{"formula": "orthorhombic AlIr2La2", "sg": "Cmce, No. 64", "case": "Ir-193 Moessbauer spectrometry", "xc": "r2SCAN meta-GGA", "quadrupole splitting (Ir) [mm/s]": -4.22, "field gradient Vzz (Ir) [×10²¹ V/m²]": -27.1, "field gradient's asymmetry (Ir)": 0.22}
{"formula": "orthorhombic AuZrHfN", "sg": "Cmcm, No. 63", "case": "Au-197 Moessbauer spectrometry", "xc": "r2SCAN meta-GGA", "quadrupole splitting (Au) [mm/s]": 3.12, "field gradient Vzz (Au) [×10²¹ V/m²]": 29.4, "field gradient's asymmetry (Au)": 0.08}
{"formula": "monoclinic BaAu2S4O16", "sg": "C2/m, No. 12", "case": "at 600 K", "xc": "r2SCAN meta-GGA", "lattice thermal conductivity within one 100 nm grain (b) [W/(m K)]": 1.9}
{"formula": "orthorhombic GaFe2YC", "sg": "Cmcm, No. 63", "xc": "r2SCAN with spin–orbit coupling", "magnetic anisotropy constant [MJ/m³]": 0.50, "magnetic anisotropy energy [meV per magnetic atom]": 0.11}
{"formula": "tetragonal AuFeTi2", "sg": "P4/mmm, No. 123", "xc": "r2SCAN with spin–orbit coupling", "orbital moments (spins along c, Fe) [μB]": 0.034, "orbital moments (spins along a, Fe) [μB]": 0.038}
{"formula": "rhombohedral Ag4EuSb2", "sg": "R-3m, No. 166", "xc": "r2SCAN+U", "Curie Weiss temperature [K]": 6.3}
{"formula": "Ag3SbSe2S2", "sg": "C2", "case": "interstitial H", "xc": "HSE06 hybrid DFT", "remark": "further charges may be stable", "transition level above valence band (+1/-1) [eV]": 1.03, "transition level below conduction band (+1/-1) [eV]": 0.05}
{"formula": "monoclinic Ga2Te2Se", "sg": "Cc, No. 9", "xc": "r2SCAN+rVV10 and r2SCAN", "electron polaron mass [m_e]": 0.32, "hole polaron mass [m_e]": 0.75}
{"formula": "triclinic Cu2BiF6", "sg": "P-1, No. 2", "xc": "r2SCAN+U", "other spins edge below the valence band top [eV]": 0.30, "other spins edge above the conduction band bottom [eV]": 2.18}
{"formula": "VWCrRh9", "sg": "R3m", "xc": "r2SCAN with spin–orbit coupling", "orbital moments (spins along c, Cr) [μB]": 0.013, "orbital moments (spins along a, Cr) [μB]": 0.009}
{"formula": "Zr2Cr3Ru", "sg": "Cmcm", "xc": "r2SCAN with spin–orbit coupling", "magnetic anisotropy constant [MJ/m³]": 0.44, "magnetic anisotropy energy [meV per magnetic atom]": 0.090, "magnetic anisotropy field [T]": 4.0, "magnetic hardness parameter": 2.70, "bound on the energy product [kJ/m³]": 15}
{"formula": "orthorhombic ZnPd3Ni2", "sg": "Cmmm, No. 65", "xc": "r2SCAN meta-GGA", "states at the Fermi level per eV per atom of its element (Ni 3d)": 0.94, "states at the Fermi level per eV per atom of its element (Pd 4d)": 0.22, "states at the Fermi level per eV per atom of its element (Zn 3d)": 0.006}